ZrGeO3 (R-3) by HSE06+D3 → volume 15.1 Å³/atom